Computed values

compound & space group & system & method & remark & hole capture cross-section σ$_p$ at 300 K via direct multiphonon emission, defect charge q = 0 before capture [cm²] \\
\hline
CuAu-I ordered InGaAs$_2$ & P$\bar{4}$m2 & point defect $\mathrm{In_{As}}$, N↑ − N↓ equivalent to 1 μB at q = +1 and 0 μB at q = 0 & r2SCAN + one-dimensional multiphonon theory with HSE06 coupling & such values missed their lab check badly, and real capture can be far faster & 7.8e-15 \\